Computed values

Formula; Symmetry; System; Functional; Result
Cs2CeI6(111) surface; Fm-3m; slab thickness = 13.6 Å; hybrid DFT (HSE06); computed band gap 1.9 eV
Ti3TaMo8(001) surface; Immm; slab thickness = 4.8 Å; EAM (force field); surface energy 2.5 J/m2
Zr2AlSi2; -; (100) film, ~8 Å thick, indexed on the ordered crystal's axes, outermost Al replaced by In; DFT (r2SCAN); density of states within about 0.2 eV of the Fermi level 0.573 states/eV per atom
YPtPdIn; F-43m; -; HSEsol; computed band gap 0.0 eV